Q: What does DFT (PBEsol) give for scheelite-type AsO4Sm?
A: The ΔE_f is -2.25 eV/atom.

Task: estimate the revTPSS result for Br4Cs6O [R-3c] (remark: doubtful: it includes the strain energy of another functional's geometry).
Answer: ΔE_f -1.69 eV/atom

Task: estimate the DFT (PBE) result for O6PtSnY2 [R-3].
Answer: ΔE_f -1.96 eV/atom

Task: estimate the rev-vdW-DF2 result for AsB3Ga3N5 [P3m1].
Answer: ΔE_f -0.47 eV/atom

Task: estimate the rSCAN result for PtGeSi [I-4m2] (remark: doubtful: it includes the strain energy of another functional's geometry).
Answer: ΔE_f 0.03 eV/atom

Q: What does DFT (PBEsol) give for AlB4N3As2 [Cm]?
A: The ΔE_f is -0.37 eV/atom.

Q: What does DFT-LDA give for CuRuTaTi [P4mm]?
A: The ΔE_f is -0.24 eV/atom.

Task: estimate the PET-MAD-S 1.6 (machine-learned potential) result for ordered HgS0.5Se0.5 [R-3m].
Answer: ΔE_f -0.09 eV/atom

Task: estimate the DFT (PBE) result for BO3Sc [Pmmn].
Answer: ΔE_f -2.95 eV/atom

Task: estimate the PET-OMAD-S (machine-learned potential) result for ordered Sn0.125Ge0.875 [P3m1].
Answer: ΔE_f 0.03 eV/atom

Task: estimate the r2SCAN meta-GGA result for HfZr3N4 [C2/m].
Answer: ΔE_f -2.00 eV/atom

Task: estimate the DFT (PBE) result for CoMo [P4/mmm].
Answer: ΔE_f 0.13 eV/atom

Task: estimate the SevenNet-0 (machine-learned potential) result for Mg2CuCd [Fm-3m].
Answer: ΔE_f -0.05 eV/atom

Task: estimate the DFT-LDA result for AgLiTcCl6 [R3].
Answer: ΔE_f -1.03 eV/atom

Task: estimate the DFT (PBE) result for BF4InS [F-43m].
Answer: ΔE_f -1.82 eV/atom

Task: estimate the DFT (PBEsol) result for O6SnSr2Zr [Pmm2].
Answer: ΔE_f -2.85 eV/atom

Task: estimate the PW91 result for Ba2CrMnO6 [P-3m1] (remark: doubtful: it includes the strain energy of another functional's geometry).
Answer: ΔE_f -2.36 eV/atom

Q: What does DFT (PBE) give for ordered InP0.6Sb0.4 [Cm] (remark: doubtful: it includes the strain energy of another functional's geometry)?
A: The ΔE_f is -0.15 eV/atom.

Task: estimate the DFT (PBE) result for SrScCuS3 [Cmcm].
Answer: ΔE_f -1.61 eV/atom

Q: What does r2SCAN meta-GGA give for ZrSn4S8Se2 [P3m1] (remark: doubtful: it includes the strain energy of another functional's geometry)?
A: The ΔE_f is -0.74 eV/atom.

Q: What does vdW-DF-cx give for Hf3S4Se2 [P3m1] (remark: doubtful: it includes the strain energy of another functional's geometry)?
A: The ΔE_f is -1.61 eV/atom.

Task: estimate the PBE+D3(BJ) result for GeSSe [P3m1].
Answer: ΔE_f -0.23 eV/atom

Q: What does DFT (PBE) give for Co7Ge6Hf4 [Im-3m]?
A: The ΔE_f is -0.58 eV/atom.

Q: What does PBE+D3(BJ) give for PtS2Se2Ti [C2/m]?
A: The ΔE_f is -0.76 eV/atom.